Calculations on an Os-for-Ti substitution ($\mathrm{Os_{Ti}}$) in rutile titanium dioxide (spin magnetic moments of 2 and 1 μB in charge states 0 and -1, respectively) with r²SCAN (remark: depends on the cell's size; such energies were too low in their lab check) yield a vertical optical ionization energy, electron to the conduction band, initial charge state -1 of 0.72 eV.